DFT results

Within GGA-PBEsol, WC-type TaC [No. 187] is found to have a compression modulus of 311 GPa. Measurements on TaC (rock salt, Fm-3m) find a bulk modulus of 283 GPa (single crystal, from measured single-crystal elastic constants).